Simulation summary

Calculations on Ba1 O4 Rh1 Sr1 (I4mm) with MACE-MPA-0 (machine-learned potential) (remark: without LO-TO splitting) yield a highest zone-center phonon frequency of 482 cm-1. Calculations on Al8 Lu1 Mn4 (I4/mmm) (+3.6% shear strain between [110] and [001]) with WC yield a density of states within about 0.4 eV of the Fermi level of 0.659 states/eV per atom. With DFT-r2SCAN, we obtain for Ba3 O9 Sn2 Zr1 (P-3m1) a computed band gap of 3.52 eV. With EAM (force field), we obtain for Co1 Fe1 Ni1 (Imm2) a volume of 11.2 Å³/atom. With CHGNet 0.3.0+D3(BJ) (machine-learned potential), we obtain for cubic barium metastannate (+1% uniaxial strain along [001], other dimensions held) an energy relative to the unstrained cell of 1.060 meV/atom and a uniaxial stress, positive in tension of 2.318 GPa. Calculations on Cd1 S5 Se1 Zn5 (P3m1) (+1.6% biaxial strain in the (10-10) plane) with Stillinger-Weber (force field) yield a volume of 21.5 Å³/atom. Calculations on ordered Mg0.25Zn0.75O (Amm2) (-0.8% uniaxial strain along [010]) with PET-OMat-S (machine-learned potential) yield an energy relative to the unstrained cell of 0.293 meV/atom and a uniaxial stress, positive in tension of -0.961 GPa. Calculations on ordered GaTe0.25Se0.375S0.375 (P3m1) with PBE+D3(BJ) yield a formation energy of -0.53 eV/atom.